{"compound": "Mg₂Sc₂Zr", "space_group": "I4/mmm", "method": "LDA", "D(E) averaged from about 0.2 eV below to about 0.2 eV above EF [states/eV per atom]": 0.923}
{"compound": "Y₃LiAl₃Ge₂", "space_group": "P6̄2m", "method": "r²SCAN+SOC", "D(E) averaged from about 0.2 eV below to about 0.2 eV above EF [states/eV per atom]": 0.369}